First-principles data

| Formula | Functional | Remark | E_form using CH4 gas and H2 gas as references [eV] |
|---|---|---|---|
| CH3C(C)C(CH2)CH3(ads) on Ru(10-15) | r2SCAN+rVV10//rev-vdW-DF2 | the same calculation in rev-vdW-DF2 missed its lab check | 3.66 |